Formula, Symmetry, System, Functional, Work function [eV]
hexagonal BaNbS3, P6_3/mmc, (10-10)-oriented surface, r²SCAN, 3.4